Q: What does PBEsol give for a neutral Cu-on-Ga antisite in MnCu2Ga (space group P4/mmm) (32-atom cell, from the pure elements)?
A: The ΔE_f is 1.02 eV.

Task: estimate the r2SCAN+rVV10 result for FeNi2 (space group No. 139) (remark: doubtful: it includes the strain energy of another functional's geometry).
Answer: ΔH_f -0.07 eV per atom

Task: estimate the MACE-MPA-0 (machine-learned potential) result for CaBi2O4 (space group No. 43).
Answer: lowest optical phonon frequency at Γ (imaginary shown as negative) 42.13 cm^-1

Q: What does PBEsol give for substitutional Ag on the Au site in YNiAu (space group No. 14) (on 1 of 8 sublattice sites)?
A: The substitution energy is 0.76 eV.